Cs₂LiNbS₄ (space group Fddd) / r2SCAN+rVV10 / E_form: -1.48 eV atom⁻¹